DFT results

crystal, symmetry, theory, remark, mixing energy relative to Ba2InGaO5 and Ba2InAlO5 in the Ima2 structure [meV atom⁻¹]
GaAlIn2Ba4O10, "Imm2, #44", hybrid DFT (HSE06), doubtful: it includes the strain energy of another functional's geometry, -0.405